Crystal, Symmetry, Method, Result
orthorhombic SbB3N4, "Imm2, No. 44", PBE+D3(BJ), electronic density of states near the Fermi level (within about 0.2 eV) 0.218 states/eV per atom
tetragonal PbGe3, "P-4m2, No. 115", SevenNet-l3i5 (machine-learned potential), formation energy per atom 0.15 eV/atom